Computed values

tetragonal ZrCuSi₂(100) slab [P4/nmm], t_film = 3.7 Å by PBEsol → work function 4.70 eV